Computed values

| Compound | Space group | System | Functional | Remark | Result |
|---|---|---|---|---|---|
| magnesite (magnesium carbonate) | R-3c | at 15 gigapascals | DD-r2SCANH | - | calculated smallest direct gap 9.816 eV |
| BaCrNiAs2 | I-4m2 | at 4 GPa | SevenNet-l3i5 (machine-learned potential) | without LO-TO splitting | highest zone-center phonon 233 cm⁻¹ |
| KAuICl | R3m | - | SevenNet-0 (machine-learned potential) | - | formation energy -1.06 eV per atom |
| tetragonal NiCuAl2 | P4/mmm | cell parameters taken from NiPtAl2 | DFT-PBEsol | without LO-TO splitting | highest zone-center phonon 318 cm⁻¹ |
| Pd5Cu | P4/mmm | - | hybrid DFT (HSE06) | - | calculated band gap 0.00 eV |
| half-Heusler YNiBi | - | at 4 gigapascals | hybrid DFT (HSE06) | doubtful: the run may have ended in a false, metastable or unconverged electronic or spin state | calculated smallest direct gap 1.489 eV |
| NbVMo2 | P4/mmm | - | DFT-PBEsol | - | elastic Debye temperature 403.1 K |
| monoclinic ordered Sn0.25Si0.5Ge0.25 | Cm | - | DFT-PBEsol | - | formation energy 0.09 eV per atom |
| A15 Nb3Te | - | - | DFT (LDA) | - | formation energy -0.24 eV per atom |
| InAl2GaO6 | Cm | - | SevenNet-0 (machine-learned potential) | - | bulk modulus 148 GPa |
| SnGeSi4 | Imm2 | - | PET-OMat-S (machine-learned potential) | without LO-TO splitting | highest zone-center phonon 451 cm⁻¹ |
| tetragonal InGa3P2Sb2 | P-4m2 | - | PET-MAD-S 1.6 (machine-learned potential) | - | shear modulus (Hill average) 34.17 GPa; Young's modulus (Hill average) 85.80 GPa; elastic constant C11 108.7 GPa; elastic constant C12 22.60 GPa; elastic constant C13 43.49 GPa; elastic constant C33 89.94 GPa |
| hexagonal VMoSe4 | P-6m2 | - | BEEF-vdW | - | volume 22.4 Å³ per atom |
| rhombohedral FrOsF6 | R-3m | - | DFT (r2SCAN) | - | magnetic moment 0.38 μB per atom |
| trigonal GeAlSbSe | P3m1 | - | r2SCAN+rVV10 | - | volume 27.7 Å³ per atom |
| Mg5NiO6 | C2/m | - | hybrid DFT (HSE06) | - | formation energy -2.59 eV per atom |
| tetragonal Ti2Au | I4/mcm | - | mTASK | - | density of states within about 0.2 eV of the Fermi level 1.179 states/eV per atom |
| hexagonal Mo2Rh3Ni | P-6m2 | - | DFT-PBEsol | - | volume 13.7 Å³ per atom |
| orthorhombic LuAl2GaN4 | Pmm2 | - | r2SCAN+D3(BJ) | doubtful: it includes the strain energy of another functional's geometry | formation energy -1.35 eV per atom |
| rhombohedral YTiN2 | R-3m | - | hybrid DFT (HSE06) | - | bulk modulus 231 GPa |
| CsRbH2S2 | Pm | +1.5% biaxial strain in the (100) plane, other dimensions held | hybrid DFT (HSE06) | - | mean distance to the nearest neighbour 1.977 Å; shortest distance from H to its first shell of neighbours 1.343 Å; longest distance from H to its first shell of neighbours 1.344 Å |
| cubic TaRu2Ti | Fm-3m | - | SOGGA11 | - | calculated band gap 0.00 eV |
| orthorhombic BaCa2Zn2 | Cmmm | - | HISS | - | bulk modulus 21 GPa |
| Al5P2As3 | I-4m2 | +2% biaxial strain in the (110) plane, other dimensions held | DFT-PBEsol | - | energy relative to the unstrained cell 9.123 meV/atom; mean in-plane stress, positive in tension 3.210 GPa |
| RhPt2Zn | Cmmm | - | DFT (r2SCAN) | - | lowest optical phonon at the zone centre (negative if imaginary) 66.36 cm⁻¹ |
| MgLu3O | Pmmm | - | rMS-RPBEl | - | calculated band gap 0.00 eV |
| monoclinic InGaAlN3 | Cm | - | PET-OMAD-S+D3(BJ) (machine-learned potential) | without LO-TO splitting | highest zone-center phonon 703 cm⁻¹ |
| tetragonal AuAg2Zn | P4/mmm | cell parameters taken from AuCu2Zn | revTPSS | - | density of states within about 0.2 eV of the Fermi level 0.267 states/eV per atom; mean Fermi velocity 10.99 10⁵ m/s |
| tetragonal Mn2AlGe | I4mm | cell parameters taken from Mn2GaGe | AM05 | doubtful: the result may owe much to the strain of another method's geometry | density of states within about 0.2 eV of the Fermi level 0.836 states/eV per atom; mean Fermi velocity 1.592 10⁵ m/s |
| Hf2SSe2Te | P3m1 | - | rVV10 | - | elastic constant C33 42.68 GPa; elastic constant C44 10.57 GPa; Poisson's ratio (Hill average) 0.242 |
| orthorhombic CrAu5 | Cmmm | - | r2SCAN-L | doubtful: it includes the strain energy of another functional's geometry | formation energy 0.01 eV per atom |
| monoclinic InB2NSb2 | Cm | - | DFT-PBEsol | without LO-TO splitting | highest zone-center phonon 951 cm⁻¹ |